{"compound": "pristine (-111) facet of m-HfO2", "system": "surface Hf atom (bonded to 6 O, and to F of the adsorbate; 1.1 Å below the adsorbate-free surface's top heavy atom) beside intact adsorbed hexafluoroacetylacetone (enol), adsorption density 0.76 nm⁻²", "method": "PBEsol ΔSCF on r²SCAN+rVV10 geometries", "remark": "its lab check passed, but had no case like this; at best metastable, as a reacted form is lower; less sure for a transition metal in a compound", "core-level Hf 4f7/2 binding-energy shift (relative to the substrate's own line) [eV]": 0.14}